Computed values

Task: estimate the r²SCAN+rVV10 result for Re on the Ge site in alpha-germanium(II) selenide (remark: this charge state isn't settled).
Answer: nearest-neighbour Re–Ge distance, charge state -2 2.42 Å and Re off-site displacement, q = -2 0.96 Å